Calculated properties

Calculations on the reaction Nb-O + HF → Nb-F + H-O of one molecule with one Nb-O bond in Nb₂O₅ (amorphous) (at a single 3.99 Å bond chosen for a low-lying transition state, where the attacked Nb has 6 O neighbours and the leaving O has 2 Nb neighbours at 55° and 167° to that bond, before the molecule comes in) with r2SCAN+rVV10 (remark: a learned potential made the glass) yield a Bader charge of the attacked Nb of 2.81 e and a Bader charge of the leaving O of -1.05 e.